{"formula": "half-Heusler TiPtGe", "sg": "F-43m", "case": "(110) surface, 10.5 Å film", "xc": "DFT-PBEsol", "conduction band minimum below the vacuum level [eV]": 4.22}
{"formula": "ZrGe2SiO8", "sg": "#12", "xc": "PBE0@PBE", "computed largest energy gap near the Fermi level [eV]": 5.183, "computed E_gap (HOMO-LUMO) [eV]": 5.183}
{"formula": "(100)-oriented Ta2O5 surface", "sg": "#59", "case": "film 9.7 angstroms in thickness", "measured": "Ta2O5 (phase not stated): electron affinity = 3.2 eV", "xc": "revPBE", "conduction band minimum below the vacuum level [eV]": 3.93}
{"formula": "TiGeSi", "sg": "Fdd2", "case": "(010) surface, 6.4 Å film", "xc": "DFT-PBE", "work function [eV]": 3.74}